Computed values

WC run on ordered GaAl0.5In0.5O3 in Cm, No. 8 finished: hole mass (harmonic mean over directions) = 3.303 m_e